compound	symmetry	case	method	result
AsSeCl	#12	neutral Se vacancy defect, 36 atoms per supercell	DD-r²SCANH	computed widest band gap in the vicinity of the Fermi level 1.964 eV; computed E_gap (HOMO-LUMO) 1.964 eV
ZnNi₂Se₄	#141	neutral antisite Zn on the Ni sublattice, supercell size: 28 atoms, reference: pure elements	PET-OMat-S (machine-learned potential)	E_form -0.11 eV